Calculated properties

With r2SCAN ΔSCF on r2SCAN+rVV10 geometries, we obtain for a C atom (in C10H24N3W; bonded to 3 H and C; one of 6 alike) of the adsorbed product of the step O-H* + W(NtBu)2(NMe2)2 → O-W(NtBu)2(NMe2)* + HNMe2 on α-cristobalite SiO<sub>2</sub>(101) surface with 4.9 single silanol groups per nm² (adsorbed at an areal density of 0.61/nm²) (remark: not checked against measurements; the product may have lower forms) a core-level C 1s binding-energy shift (relative to C bonded to 3 H and C in gaseous W(NtBu)2(NMe2)2) of -0.01 eV, an initial-state part of the C 1s shift (relative to C bonded to 3 H and C in gaseous W(NtBu)2(NMe2)2) of 0.52 eV and a final-state (screening) part of the C 1s shift (relative to C bonded to 3 H and C in gaseous W(NtBu)2(NMe2)2) of -0.53 eV.

With r2SCAN ΔSCF on r2SCAN+rVV10 geometries, we obtain for a C atom (in C6H10; bonded to 2 H and 2 C; one of 2 alike) of reacted 3-hexyne (inserted into a surface Si-N bond) on amorphous Si3N4 with 4.3 NH2 and 4.3 NH per nm² (coverage 0.86 per nm²) (remark: not checked against measurements; one small patch, and a learned potential made the glass; the surface is metastable, as it has a lower form; other products may be lower) a core-level C 1s binding-energy shift (relative to C bonded to 2 H and 2 C in gaseous hexyne) of -2.25 eV, an initial-state part of the C 1s shift (relative to C bonded to 2 H and 2 C in gaseous hexyne) of -0.83 eV and a final-state (screening) part of the C 1s shift (relative to C bonded to 2 H and 2 C in gaseous hexyne) of -1.42 eV.

Calculations on a C atom (in C3H8N; bonded to 2 H, N and C) of the adsorbed product of the step Hf(NEtMe)4 → Hf(NEtMe)3* + NEtMe* on bare Si(100), with buckled dimers (p(2×2)) (coverage 0.85 per nm²) with r2SCAN ΔSCF on r2SCAN+rVV10 geometries (remark: not checked against measurements; the product may have lower forms) yield a core-level C 1s binding-energy shift (relative to C bonded to 2 H, N and C in gaseous Hf(NEtMe)4) of -0.39 eV, an initial-state part of the C 1s shift (relative to C bonded to 2 H, N and C in gaseous Hf(NEtMe)4) of 1.23 eV and a final-state (screening) part of the C 1s shift (relative to C bonded to 2 H, N and C in gaseous Hf(NEtMe)4) of -1.62 eV.

Calculations on a C atom (in C14H17Ru; bonded to 3 H and C) of the adsorbed product of the step Ru(EtCp)2 → C14H17Ru* + H* (Ru(EtCp)2 dissociates at a C-H bond of an ethyl's CH3) on 0.25 ML O(hcp)/Ru(0001)-(2×2) (adsorbed at an areal density of 0.99/nm²) with RPBE ΔSCF on r2SCAN+rVV10 geometries (remark: not checked against measurements; the product may have lower forms) yield a core-level C 1s binding-energy shift (relative to C bonded to 3 H and C in gaseous Ru(EtCp)2, after adding the adsorbate-free surface's work function) of -0.78 eV.

Calculations on a C atom (in C6H6N; bonded to H and 2 C, and to Mo of the surface; C-C 1.43 to 1.45 Å, C-surface Mo 2.39 Å) of the adsorbed product of the step aniline → NHPh* + H* (aniline dissociates at a bond to H) on bare Mo(110) (coverage 0.89 per nm²) with RPBE ΔSCF on r2SCAN+rVV10 geometries (remark: not checked against measurements; the product may have lower forms) yield a core-level C 1s binding-energy shift (relative to C bonded to H and 2 C in gaseous aniline, 1.39 and 1.40 Å from its heavy neighbours, after adding the adsorbate-free surface's work function) of -0.81 eV.

With HSE06 ΔSCF on r2SCAN geometries, we obtain for a pair made of substitutional C and substitutional As (C<sub>Ge</sub>–As<sub>Ge</sub>) in germanium-I (at the measured lattice, charge -1, atom: C with 3 Ge at 1.95 to 1.96 Å, part of the defect) (remark: such values missed their lab check; one k-point can split like atoms by about 0.3 eV; less sure, as charge may have moved towards the hole) a core-level C 1s binding-energy shift (relative to C on Ge's site at charge 0) of -1.98 eV.

Calculations on a C atom (in C4H10O3P; bonded to 2 H, C and P) of reacted BuPO3H2 (split into C4H10O3P (on Hf) and H (on O)) on hydroxylated monoclinic HfO2(-111), with 2.3 terminal OH and 2.3 bridging OH per nm² (coverage 0.76 per nm²) with PBEsol ΔSCF on r2SCAN+rVV10 geometries (remark: not checked against measurements; other products may be lower) yield a core-level C 1s binding-energy shift (relative to C bonded to 2 H, C and P in gaseous BuPO3H2) of -0.63 eV.

Calculations on a C atom (bonded to 4 Si at 1.82 to 1.87 Å; 2.6 Å from the defect's centre; 1.5 Å into the 4H-SiC from the interface at the Si face (0001) of 4H-SiC) at a C dangling bond (backed by three Si, a C adatom on the hollow site) (charge 0; spin moment 1 μB; 0.4 Å into the amorphous SiO2 from the interface at the Si face (0001) of 4H-SiC) in a stack of model 3 of SiO<sub>2</sub> on polar 4H-SiC surfaces with PBEsol ΔSCF on HSE06 geometries (remark: atoms' shifts narrowly missed their lab check; one small model of the interface; the mean of any spin-split line) yield a core-level C 1s binding-energy shift (relative to the same atom without the defect) of 0.05 eV.

With r2SCAN ΔSCF on r2SCAN+rVV10 geometries, we obtain for a C atom (in C2H5S; bonded to 2 H, C and S) of the adsorbed product of the step OH* + EtSH → SEt* + H2O on hydroxylated α-Al<sub>2</sub>O<sub>3</sub>(0001) termination with 15.3 μ-OH/nm² (adsorbed at an areal density of 0.73/nm²) (remark: not checked against measurements; the product may have lower forms) a core-level C 1s binding-energy shift (relative to C bonded to 2 H, C and S in gaseous EtSH) of -2.35 eV, an initial-state part of the C 1s shift (relative to C bonded to 2 H, C and S in gaseous EtSH) of -1.10 eV and a final-state (screening) part of the C 1s shift (relative to C bonded to 2 H, C and S in gaseous EtSH) of -1.25 eV.

With PBEsol ΔSCF on r2SCAN+rVV10 geometries, we obtain for a C atom (in C8H10O2Ru; bonded to 3 C and Ru; one of 2 alike) of reacted tricarbonyl(2,3-dimethylbutadiene)ruthenium (split into C8H10O2Ru (on W) and CO (on W)) on bare W(110) (coverage 0.88 per nm²) (remark: not checked against measurements; other products may be lower; a charge-transfer final state, so the main line may lie higher) a core-level C 1s binding-energy shift (relative to C bonded to 3 C and Ru in gaseous Ru(dmbd)(CO)3, after adding the adsorbate-free surface's work function) of -1.34 eV.

Calculations on a C atom (in C2H5S; bonded to 2 H, C and S) of reacted EtSH (split into C2H5S (on In) and H (on O)) on uncovered (111) face of In<sub>2</sub>O<sub>3</sub> in its bixbyite form (adsorbed at an areal density of 0.56/nm²) with r2SCAN ΔSCF on r2SCAN+rVV10 geometries (remark: not checked against measurements; other products may be lower) yield a core-level C 1s binding-energy shift (relative to C bonded to 2 H, C and S in gaseous EtSH) of -1.03 eV, an initial-state part of the C 1s shift (relative to C bonded to 2 H, C and S in gaseous EtSH) of 0.46 eV and a final-state (screening) part of the C 1s shift (relative to C bonded to 2 H, C and S in gaseous EtSH) of -1.49 eV.